HSE12s run on ordered MoS₁.₅Te₀.₅ (space group C2/m), 2D slab, N = 3 layers finished: theoretical band gap = 1.1 eV
r2SCAN run on ordered Cu₃Ta₀.₅Nb₀.₅Se₄ (space group I4̄m2), Sb at the Se position (next to 3 Cu and 1 Ta), on 1 of 16 sublattice sites (remark: doubtful) finished: net spin magnetisation per cell = 0.222 μ_B, maximum site-projected spin moment = 0.028 μ_B
r2SCAN+rVV10 run on Pt₄Si (space group P4/nmm), neutral Pt vacancy (12-fold site), cell size N_atoms = 40 finished: average DOS within approximately ±0.4 eV of the Fermi level = 0.612 states/eV per atom
optB88-vdW run on ordered W₀.₅Mo₀.₅S₁.₂₅Se₀.₇₅ (space group Cm), vanadium at the Mo position (next to 3 S and 3 Se), on 1 of 4 sublattice sites finished: theoretical largest energy gap near the Fermi level = 0.509 eV, theoretical HOMO-LUMO energy gap ΔE_HL = 0.000 eV